crystal	space group	functional	result
HfTi2Ru6Fe3C3	C2/m	r²SCAN	mean Hf–neighbor distance (12 nearest neighbors) 2.803 Å; mean Ti–neighbor distance (12 nearest neighbors) 2.778 Å
HfTa5Ir10	P2/m	r²SCAN	mean Hf–neighbor distance (12 nearest neighbors) 2.862 Å; mean Ta–neighbor distance (12 nearest neighbors) 2.818 Å